We ran r2SCAN on CaCo2N2 (space group I4/mcm) and found that its heat of formation is -0.30 eV per atom.